Relaxed structures from a DFT study of these cases, among others:
- the reaction 1/2 H2(g) → H(surface) on initially bare cubic TaN(100), after adsorbing 1.3 H per nm²
- the reaction H(g) → H(surface) on initially bare cubic TaN(100), after adsorbing 1.3 H per nm²
- the removal of one surface atom as TaH(g) on initially bare cubic TaN(100), after adsorbing 1.3 H per nm²
- the removal of one surface atom as Ta(g) on bare cubic TaN(100)
- the reaction 1/2 H2(g) → H(surface) on initially bare cubic TaN(100), after adsorbing 2.6 H per nm²
- the reaction H(g) → H(surface) on initially bare cubic TaN(100), after adsorbing 2.6 H per nm²
- the removal of one surface atom as TaH(g) on initially bare cubic TaN(100), after adsorbing 2.6 H per nm²
- the reaction 1/2 H2(g) → H(surface) on initially bare cubic TaN(100), after adsorbing 5.2 H per nm²

They can include metastable forms and reference structures, such as a clean host or a free molecule. Learned potentials proposed many of the starting structures, and made any amorphous part.

The surface at one coverage (1 H, 32 N and 32 Ta atoms), relaxed in r2SCAN+rVV10 with the first 32 atoms held:
65
Lattice="8.7743 0 0 0 8.7743 0 0 0 26" pbc="T T F"
N 0 0 2
Ta 2.194 0 2
N 4.387 0 2
Ta 6.581 0 2
Ta 0 2.194 2
N 2.194 2.194 2
Ta 4.387 2.194 2
N 6.581 2.194 2
N 0 4.387 2
Ta 2.194 4.387 2
N 4.387 4.387 2
Ta 6.581 4.387 2
Ta 0 6.581 2
N 2.194 6.581 2
Ta 4.387 6.581 2
N 6.581 6.581 2
Ta 0 0 4.194
N 2.194 0 4.194
Ta 4.387 0 4.194
N 6.581 0 4.194
N 0 2.194 4.194
Ta 2.194 2.194 4.194
N 4.387 2.194 4.194
Ta 6.581 2.194 4.194
Ta 0 4.387 4.194
N 2.194 4.387 4.194
Ta 4.387 4.387 4.194
N 6.581 4.387 4.194
N 0 6.581 4.194
Ta 2.194 6.581 4.194
N 4.387 6.581 4.194
Ta 6.581 6.581 4.194
N 4.508 4.506 6.336
N 0.126 0.125 6.388
N 4.511 0.113 6.386
N 6.44 2.045 6.379
N 2.057 2.059 6.383
N 0.115 4.51 6.386
N 2.043 6.442 6.379
N 6.437 6.439 6.381
Ta 4.268 2.323 6.477
Ta 8.645 2.307 6.462
Ta 2.323 4.269 6.476
Ta 6.66 4.257 6.47
Ta 4.255 6.658 6.469
Ta 8.646 6.689 6.458
Ta 2.307 8.646 6.462
Ta 6.69 8.647 6.458
Ta 4.367 0 8.441
Ta 2.21 2.21 8.441
Ta 6.614 2.214 8.438
Ta 0 4.365 8.441
Ta 2.215 6.614 8.438
Ta 6.608 6.609 8.438
Ta 8.758 8.758 8.444
Ta 4.355 4.351 8.626
N 4.408 2.156 8.75
N 2.159 4.409 8.749
N 6.589 4.403 8.728
N 4.401 6.586 8.727
N 2.181 0.017 8.782
N 6.571 0.014 8.773
N 0.015 2.179 8.781
N 0.012 6.569 8.771
H 4.34 4.332 10.421

A gas (1 H and 1 Ta atoms, net moment 4 μB), relaxed in r2SCAN+rVV10:
2
pbc="F F F"
Ta -0.034 0.007 -0.877
H 0.034 -0.007 0.877

The surface at one coverage (2 H, 32 N and 32 Ta atoms), relaxed in r2SCAN+rVV10 with the first 32 atoms held:
66
Lattice="8.7743 0 0 0 8.7743 0 0 0 26" pbc="T T F"
N 0 0 2
Ta 2.194 0 2
N 4.387 0 2
Ta 6.581 0 2
Ta 0 2.194 2
N 2.194 2.194 2
Ta 4.387 2.194 2
N 6.581 2.194 2
N 0 4.387 2
Ta 2.194 4.387 2
N 4.387 4.387 2
Ta 6.581 4.387 2
Ta 0 6.581 2
N 2.194 6.581 2
Ta 4.387 6.581 2
N 6.581 6.581 2
Ta 0 0 4.194
N 2.194 0 4.194
Ta 4.387 0 4.194
N 6.581 0 4.194
N 0 2.194 4.194
Ta 2.194 2.194 4.194
N 4.387 2.194 4.194
Ta 6.581 2.194 4.194
Ta 0 4.387 4.194
N 2.194 4.387 4.194
Ta 4.387 4.387 4.194
N 6.581 4.387 4.194
N 0 6.581 4.194
Ta 2.194 6.581 4.194
N 4.387 6.581 4.194
Ta 6.581 6.581 4.194
N 6.72 2.309 6.331
N 8.637 8.658 6.332
N 2.32 2.317 6.386
N 4.235 4.255 6.383
N 8.633 4.281 6.394
N 2.344 6.713 6.382
N 6.721 6.687 6.395
N 4.262 8.652 6.387
Ta 2.048 0.115 6.471
Ta 6.495 0.133 6.504
Ta 0.088 2.061 6.504
Ta 4.533 2.081 6.472
Ta 2.069 4.506 6.467
Ta 6.448 4.461 6.462
Ta 0.133 6.505 6.461
Ta 4.51 6.462 6.467
Ta 4.41 0.001 8.444
Ta 2.173 2.192 8.443
Ta 0.046 4.37 8.447
Ta 4.402 4.429 8.441
Ta 2.181 6.538 8.44
Ta 6.534 6.596 8.448
Ta 0.04 0.039 8.634
Ta 6.539 2.158 8.634
N 4.348 2.213 8.717
N 6.597 4.405 8.7
N 8.76 6.564 8.696
N 2.233 8.755 8.715
N 8.761 2.223 8.753
N 2.218 4.37 8.798
N 4.364 6.597 8.801
N 6.596 8.745 8.752
H 0.114 0.025 10.416
H 6.464 2.172 10.417

The surface at one coverage (2 H, 32 N and 32 Ta atoms), relaxed in r2SCAN+rVV10 with the first 32 atoms held:
66
Lattice="8.7743 0 0 0 8.7743 0 0 0 26" pbc="T T F"
N 0 0 2
Ta 2.194 0 2
N 4.387 0 2
Ta 6.581 0 2
Ta 0 2.194 2
N 2.194 2.194 2
Ta 4.387 2.194 2
N 6.581 2.194 2
N 0 4.387 2
Ta 2.194 4.387 2
N 4.387 4.387 2
Ta 6.581 4.387 2
Ta 0 6.581 2
N 2.194 6.581 2
Ta 4.387 6.581 2
N 6.581 6.581 2
Ta 0 0 4.194
N 2.194 0 4.194
Ta 4.387 0 4.194
N 6.581 0 4.194
N 0 2.194 4.194
Ta 2.194 2.194 4.194
N 4.387 2.194 4.194
Ta 6.581 2.194 4.194
Ta 0 4.387 4.194
N 2.194 4.387 4.194
Ta 4.387 4.387 4.194
N 6.581 4.387 4.194
N 0 6.581 4.194
Ta 2.194 6.581 4.194
N 4.387 6.581 4.194
Ta 6.581 6.581 4.194
N 4.277 4.274 6.338
N 8.664 8.661 6.338
N 2.341 2.34 6.384
N 6.74 2.352 6.373
N 8.673 4.281 6.393
N 2.353 6.739 6.373
N 6.728 6.727 6.384
N 4.286 8.668 6.393
Ta 2.075 0.129 6.476
Ta 6.508 0.144 6.475
Ta 0.13 2.071 6.475
Ta 4.532 2.119 6.475
Ta 2.121 4.531 6.475
Ta 6.462 4.516 6.476
Ta 0.145 6.506 6.475
Ta 4.517 6.458 6.475
Ta 2.168 2.169 8.441
Ta 6.543 2.158 8.438
Ta 8.773 4.386 8.445
Ta 2.156 6.545 8.438
Ta 6.555 6.556 8.441
Ta 4.386 8.773 8.445
Ta 0.036 0.031 8.628
Ta 4.423 4.418 8.628
N 4.365 2.186 8.73
N 8.751 2.225 8.742
N 2.187 4.367 8.729
N 6.614 4.364 8.746
N 4.364 6.612 8.742
N 8.753 6.573 8.73
N 2.227 8.751 8.746
N 6.574 8.754 8.729
H 0.054 0.046 10.419
H 4.443 4.435 10.419

The surface at one coverage (4 H, 32 N and 32 Ta atoms, net moment 1.2 μB), relaxed in r2SCAN+rVV10 with the first 32 atoms held:
68
Lattice="8.7743 0 0 0 8.7743 0 0 0 26" pbc="T T F"
N 0 0 2
Ta 2.194 0 2
N 4.387 0 2
Ta 6.581 0 2
Ta 0 2.194 2
N 2.194 2.194 2
Ta 4.387 2.194 2
N 6.581 2.194 2
N 0 4.387 2
Ta 2.194 4.387 2
N 4.387 4.387 2
Ta 6.581 4.387 2
Ta 0 6.581 2
N 2.194 6.581 2
Ta 4.387 6.581 2
N 6.581 6.581 2
Ta 0 0 4.194
N 2.194 0 4.194
Ta 4.387 0 4.194
N 6.581 0 4.194
N 0 2.194 4.194
Ta 2.194 2.194 4.194
N 4.387 2.194 4.194
Ta 6.581 2.194 4.194
Ta 0 4.387 4.194
N 2.194 4.387 4.194
Ta 4.387 4.387 4.194
N 6.581 4.387 4.194
N 0 6.581 4.194
Ta 2.194 6.581 4.194
N 4.387 6.581 4.194
Ta 6.581 6.581 4.194
N 2.111 2.113 6.347
N 6.5 2.111 6.347
N 2.112 6.498 6.347
N 6.497 6.501 6.347
N 0.174 0.171 6.38
N 4.561 0.171 6.38
N 0.173 4.558 6.38
N 4.56 4.559 6.38
Ta 4.313 2.348 6.489
Ta 8.698 2.349 6.484
Ta 2.351 4.312 6.486
Ta 6.736 4.314 6.49
Ta 4.31 6.737 6.484
Ta 8.7 6.735 6.49
Ta 2.35 8.7 6.489
Ta 6.739 8.699 6.484
Ta 4.361 8.749 8.45
Ta 8.75 8.747 8.45
Ta 4.362 4.361 8.45
Ta 8.748 4.362 8.451
Ta 2.227 2.215 8.629
Ta 6.601 2.23 8.629
Ta 2.213 6.614 8.629
Ta 6.616 6.599 8.629
N 2.178 0.027 8.712
N 6.567 0.025 8.695
N 0.024 2.179 8.697
N 4.413 2.178 8.712
N 2.18 4.412 8.699
N 6.565 4.413 8.715
N 0.026 6.565 8.715
N 4.412 6.566 8.696
H 2.241 2.246 10.412
H 6.631 2.243 10.411
H 2.244 6.631 10.412
H 6.629 6.632 10.412

The surface at one coverage (6 H, 32 N and 32 Ta atoms, net moment 1.6 μB), relaxed in r2SCAN+rVV10 with the first 32 atoms held:
70
Lattice="8.7743 0 0 0 8.7743 0 0 0 26" pbc="T T F"
N 0 0 2
Ta 2.194 0 2
N 4.387 0 2
Ta 6.581 0 2
Ta 0 2.194 2
N 2.194 2.194 2
Ta 4.387 2.194 2
N 6.581 2.194 2
N 0 4.387 2
Ta 2.194 4.387 2
N 4.387 4.387 2
Ta 6.581 4.387 2
Ta 0 6.581 2
N 2.194 6.581 2
Ta 4.387 6.581 2
N 6.581 6.581 2
Ta 0 0 4.194
N 2.194 0 4.194
Ta 4.387 0 4.194
N 6.581 0 4.194
N 0 2.194 4.194
Ta 2.194 2.194 4.194
N 4.387 2.194 4.194
Ta 6.581 2.194 4.194
Ta 0 4.387 4.194
N 2.194 4.387 4.194
Ta 4.387 4.387 4.194
N 6.581 4.387 4.194
N 0 6.581 4.194
Ta 2.194 6.581 4.194
N 4.387 6.581 4.194
Ta 6.581 6.581 4.194
N 6.715 6.573 6.34
N 4.175 0.02 6.391
Ta 0.05 1.998 6.414
N 6.607 2.182 6.384
N 2.218 2.309 6.44
N 8.613 4.181 6.391
N 4.238 4.399 6.422
Ta 2.005 4.543 6.404
Ta 4.505 6.589 6.431
N 2.318 6.684 6.35
N 8.581 8.572 6.367
Ta 6.413 8.727 6.44
Ta 2.025 0.068 6.527
Ta 0.091 6.419 6.481
Ta 4.414 2.174 6.606
Ta 6.452 4.407 6.575
Ta 0.075 0.012 8.434
Ta 8.693 4.407 8.445
N 2.094 4.451 8.525
Ta 4.473 8.748 8.472
N 0.025 2.206 8.577
Ta 2.265 2.178 8.556
Ta 4.367 4.341 8.55
Ta 6.548 6.433 8.631
N 4.33 6.542 8.616
Ta 2.149 6.699 8.617
N 6.672 8.672 8.571
Ta 6.535 2.153 8.684
N 8.733 6.583 8.697
N 2.262 0.061 8.836
N 6.55 4.285 8.866
H 5.063 1.364 9.606
N 3.498 3.089 10.151
H 2.175 6.538 10.408
H 6.465 6.518 10.417
H 6.821 2.049 10.453
H 4.104 2.536 10.747
H 2.932 3.703 10.738

The surface at one coverage (6 H, 32 N and 32 Ta atoms, net moment 0.1 μB), relaxed in r2SCAN+rVV10 with the first 32 atoms held:
70
Lattice="8.7743 0 0 0 8.7743 0 0 0 26" pbc="T T F"
N 0 0 2
Ta 2.194 0 2
N 4.387 0 2
Ta 6.581 0 2
Ta 0 2.194 2
N 2.194 2.194 2
Ta 4.387 2.194 2
N 6.581 2.194 2
N 0 4.387 2
Ta 2.194 4.387 2
N 4.387 4.387 2
Ta 6.581 4.387 2
Ta 0 6.581 2
N 2.194 6.581 2
Ta 4.387 6.581 2
N 6.581 6.581 2
Ta 0 0 4.194
N 2.194 0 4.194
Ta 4.387 0 4.194
N 6.581 0 4.194
N 0 2.194 4.194
Ta 2.194 2.194 4.194
N 4.387 2.194 4.194
Ta 6.581 2.194 4.194
Ta 0 4.387 4.194
N 2.194 4.387 4.194
Ta 4.387 4.387 4.194
N 6.581 4.387 4.194
N 0 6.581 4.194
Ta 2.194 6.581 4.194
N 4.387 6.581 4.194
Ta 6.581 6.581 4.194
N 6.653 2.283 6.341
N 8.724 4.374 6.343
Ta 0.133 2.2 6.444
N 2.395 2.202 6.351
N 4.333 4.268 6.363
Ta 6.416 4.455 6.421
N 2.288 6.591 6.381
N 6.721 6.724 6.372
N 4.339 8.734 6.351
N 8.707 8.747 6.392
Ta 2.214 0.184 6.463
Ta 6.404 0.19 6.515
Ta 2.27 4.212 6.507
Ta 4.519 6.489 6.459
Ta 0.092 6.51 6.554
Ta 2.109 6.594 8.427
Ta 6.58 6.584 8.417
Ta 0.013 8.676 8.431
Ta 4.428 0.022 8.532
Ta 2.158 2.166 8.546
Ta 6.612 2.155 8.491
Ta 4.362 4.38 8.527
N 6.644 4.435 8.547
Ta 0.074 4.497 8.615
N 8.757 2.188 8.653
N 2.191 4.435 8.698
N 4.386 6.593 8.712
N 2.18 8.731 8.657
N 6.666 8.703 8.708
N 8.733 6.607 8.86
Ta 4.421 2.207 10.22
H 4.41 0.291 10.447
H 6.319 2.199 10.419
H 4.437 4.127 10.434
H 0.031 4.419 10.416
N 2.339 2.189 10.736
H 1.873 3.013 11.108
H 1.958 1.373 11.205

The surface at one coverage (8 H, 32 N and 32 Ta atoms, net moment 1 μB), relaxed in r2SCAN+rVV10 with the first 32 atoms held:
72
Lattice="8.7743 0 0 0 8.7743 0 0 0 26" pbc="T T F"
N 0 0 2
Ta 2.194 0 2
N 4.387 0 2
Ta 6.581 0 2
Ta 0 2.194 2
N 2.194 2.194 2
Ta 4.387 2.194 2
N 6.581 2.194 2
N 0 4.387 2
Ta 2.194 4.387 2
N 4.387 4.387 2
Ta 6.581 4.387 2
Ta 0 6.581 2
N 2.194 6.581 2
Ta 4.387 6.581 2
N 6.581 6.581 2
Ta 0 0 4.194
N 2.194 0 4.194
Ta 4.387 0 4.194
N 6.581 0 4.194
N 0 2.194 4.194
Ta 2.194 2.194 4.194
N 4.387 2.194 4.194
Ta 6.581 2.194 4.194
Ta 0 4.387 4.194
N 2.194 4.387 4.194
Ta 4.387 4.387 4.194
N 6.581 4.387 4.194
N 0 6.581 4.194
Ta 2.194 6.581 4.194
N 4.387 6.581 4.194
Ta 6.581 6.581 4.194
H 2.202 2.199 6.059
H 6.589 2.199 6.059
H 4.38 4.382 6.059
H 8.767 4.383 6.059
H 2.201 6.586 6.059
H 6.589 6.587 6.059
H 4.38 8.77 6.059
H 8.767 8.77 6.059
N 2.191 0.002 7.761
N 6.578 0.002 7.761
N 0.003 2.192 7.761
N 4.39 2.192 7.762
N 2.191 4.389 7.761
N 6.578 4.389 7.76
N 0.003 6.579 7.761
N 4.39 6.579 7.76
Ta 8.772 -0.001 7.91
Ta 2.196 2.194 7.91
Ta 6.584 2.195 7.91
Ta 4.385 4.387 7.91
Ta 8.772 4.386 7.91
Ta 2.197 6.582 7.91
Ta 6.583 6.581 7.91
Ta 4.385 8.773 7.91
Ta 2.193 0.002 9.887
Ta 6.581 0.002 9.887
Ta 0.002 2.193 9.887
Ta 4.389 2.193 9.888
Ta 2.194 4.389 9.887
Ta 6.58 4.388 9.887
Ta 0.002 6.581 9.887
Ta 4.389 6.58 9.887
N 2.194 2.197 10.237
N 6.581 2.197 10.237
N 0.002 4.386 10.236
N 4.389 4.386 10.237
N 2.194 6.584 10.236
N 6.581 6.584 10.236
N 0.001 8.773 10.237
N 4.389 8.773 10.236

The surface at one coverage (8 H, 32 N and 32 Ta atoms), relaxed in r2SCAN+rVV10 with the first 32 atoms held:
72
Lattice="8.7743 0 0 0 8.7743 0 0 0 26" pbc="T T F"
N 0 0 2
Ta 2.194 0 2
N 4.387 0 2
Ta 6.581 0 2
Ta 0 2.194 2
N 2.194 2.194 2
Ta 4.387 2.194 2
N 6.581 2.194 2
N 0 4.387 2
Ta 2.194 4.387 2
N 4.387 4.387 2
Ta 6.581 4.387 2
Ta 0 6.581 2
N 2.194 6.581 2
Ta 4.387 6.581 2
N 6.581 6.581 2
Ta 0 0 4.194
N 2.194 0 4.194
Ta 4.387 0 4.194
N 6.581 0 4.194
N 0 2.194 4.194
Ta 2.194 2.194 4.194
N 4.387 2.194 4.194
Ta 6.581 2.194 4.194
Ta 0 4.387 4.194
N 2.194 4.387 4.194
Ta 4.387 4.387 4.194
N 6.581 4.387 4.194
N 0 6.581 4.194
Ta 2.194 6.581 4.194
N 4.387 6.581 4.194
Ta 6.581 6.581 4.194
N 6.661 2.115 6.342
N 2.405 2.181 6.347
N 6.663 6.453 6.324
N 8.72 0.009 6.353
N 4.326 0.114 6.35
Ta 0.131 2.193 6.443
N 4.337 4.44 6.352
N 8.712 4.421 6.405
N 2.226 6.566 6.401
Ta 2.266 0.175 6.491
Ta 2.208 4.194 6.464
Ta 6.408 4.222 6.539
Ta 4.509 6.677 6.47
Ta 6.412 8.702 6.452
Ta 8.758 6.647 6.601
H 4.555 2.138 8.376
Ta 8.763 4.504 8.449
Ta 2.079 6.573 8.441
Ta 2.122 2.222 8.539
Ta 6.628 2.244 8.494
Ta 4.422 4.382 8.538
Ta 4.371 8.751 8.517
N 8.751 2.209 8.646
Ta 0.04 8.662 8.633
N 6.635 8.749 8.572
N 2.159 4.439 8.651
N 6.645 4.455 8.718
N 4.351 6.556 8.667
Ta 6.628 6.581 8.65
N 2.169 8.731 8.66
N 8.758 6.564 8.898
Ta 4.374 2.175 10.217
H 0.072 0.003 10.426
H 4.398 0.264 10.421
H 6.261 2.189 10.41
H 4.386 4.074 10.45
H 6.523 6.62 10.422
N 2.302 2.196 10.74
H 1.826 1.373 11.104
H 1.916 3.012 11.206

The surface at one coverage (12 H, 32 N and 32 Ta atoms, net moment 1.5 μB), relaxed in r2SCAN+rVV10 with the first 32 atoms held:
76
Lattice="8.7743 0 0 0 8.7743 0 0 0 26" pbc="T T F"
N 0 0 2
Ta 2.194 0 2
N 4.387 0 2
Ta 6.581 0 2
Ta 0 2.194 2
N 2.194 2.194 2
Ta 4.387 2.194 2
N 6.581 2.194 2
N 0 4.387 2
Ta 2.194 4.387 2
N 4.387 4.387 2
Ta 6.581 4.387 2
Ta 0 6.581 2
N 2.194 6.581 2
Ta 4.387 6.581 2
N 6.581 6.581 2
Ta 0 0 4.194
N 2.194 0 4.194
Ta 4.387 0 4.194
N 6.581 0 4.194
N 0 2.194 4.194
Ta 2.194 2.194 4.194
N 4.387 2.194 4.194
Ta 6.581 2.194 4.194
Ta 0 4.387 4.194
N 2.194 4.387 4.194
Ta 4.387 4.387 4.194
N 6.581 4.387 4.194
N 0 6.581 4.194
Ta 2.194 6.581 4.194
N 4.387 6.581 4.194
Ta 6.581 6.581 4.194
N 8.771 0.004 6.305
N 2.177 2.204 6.301
N 6.596 2.195 6.3
N 0.015 4.382 6.308
N 4.377 4.404 6.301
N 2.199 6.566 6.308
N 6.577 6.584 6.305
N 4.386 8.759 6.3
Ta 6.574 0.006 6.963
Ta 4.383 2.198 6.986
Ta 8.766 2.189 7.005
Ta 2.206 4.374 6.982
Ta 6.583 4.39 6.973
Ta 4.391 6.589 7.005
Ta 2.191 8.772 6.973
Ta 8.772 6.583 7.069
N 5.532 1.048 8.616
N 1.15 1.053 8.602
N 3.263 3.318 8.602
N 7.647 3.352 8.6
N 1.221 5.36 8.585
N 5.528 5.431 8.602
N 3.229 7.708 8.6
N 7.547 7.808 8.598
Ta 3.312 1.104 9.361
Ta 7.646 1.096 9.422
Ta 5.476 3.269 9.361
Ta 7.657 5.476 9.401
Ta 1.105 7.699 9.401
Ta 5.485 7.709 9.422
Ta 1.116 3.279 9.474
Ta 3.302 5.465 9.474
H 8.76 2.187 10.523
H 0.013 6.568 10.452
H 4.394 6.595 10.523
H 4.407 0.054 10.606
H 2.225 2.181 10.611
H 6.527 2.174 10.606
H 2.205 4.376 10.577
H 4.399 4.355 10.61
H 8.752 4.366 10.602
H 2.215 6.603 10.602
H 6.584 6.587 10.6
H 8.768 8.771 10.6

The surface at one coverage (16 H, 32 N and 32 Ta atoms, net moment 1.9 μB), relaxed in r2SCAN+rVV10 with the first 32 atoms held:
80
Lattice="8.7743 0 0 0 8.7743 0 0 0 26" pbc="T T F"
N 0 0 2
Ta 2.194 0 2
N 4.387 0 2
Ta 6.581 0 2
Ta 0 2.194 2
N 2.194 2.194 2
Ta 4.387 2.194 2
N 6.581 2.194 2
N 0 4.387 2
Ta 2.194 4.387 2
N 4.387 4.387 2
Ta 6.581 4.387 2
Ta 0 6.581 2
N 2.194 6.581 2
Ta 4.387 6.581 2
N 6.581 6.581 2
Ta 0 0 4.194
N 2.194 0 4.194
Ta 4.387 0 4.194
N 6.581 0 4.194
N 0 2.194 4.194
Ta 2.194 2.194 4.194
N 4.387 2.194 4.194
Ta 6.581 2.194 4.194
Ta 0 4.387 4.194
N 2.194 4.387 4.194
Ta 4.387 4.387 4.194
N 6.581 4.387 4.194
N 0 6.581 4.194
Ta 2.194 6.581 4.194
N 4.387 6.581 4.194
Ta 6.581 6.581 4.194
N 0.001 0.001 6.319
N 4.388 0.001 6.319
N 2.194 2.195 6.319
N 6.582 2.195 6.319
N 0.001 4.388 6.319
N 4.388 4.388 6.319
N 2.194 6.582 6.319
N 6.582 6.582 6.319
Ta 2.194 0.002 6.996
Ta 6.582 0.002 6.997
Ta 0.001 2.195 6.996
Ta 4.388 2.195 6.996
Ta 2.195 4.389 6.996
Ta 6.582 4.389 6.996
Ta 0.001 6.583 6.997
Ta 4.388 6.583 6.996
N 1.097 1.099 8.616
N 5.483 1.1 8.616
N 3.291 3.292 8.616
N 7.678 3.292 8.616
N 1.098 5.485 8.616
N 5.485 5.486 8.616
N 3.291 7.679 8.616
N 7.679 7.679 8.616
Ta 3.291 1.099 9.449
Ta 7.678 1.099 9.449
Ta 1.097 3.292 9.449
Ta 5.484 3.292 9.449
Ta 3.291 5.486 9.449
Ta 7.678 5.486 9.449
Ta 1.097 7.679 9.449
Ta 5.484 7.679 9.449
H 0.001 0.002 10.608
H 2.194 0.002 10.559
H 4.388 0.002 10.608
H 6.581 0.002 10.558
H 0.001 2.195 10.559
H 2.194 2.195 10.608
H 4.387 2.196 10.56
H 6.581 2.195 10.608
H 0.001 4.389 10.608
H 2.194 4.388 10.559
H 4.388 4.389 10.608
H 6.581 4.388 10.559
H 0.001 6.582 10.559
H 2.194 6.582 10.608
H 4.387 6.582 10.559
H 6.581 6.582 10.608
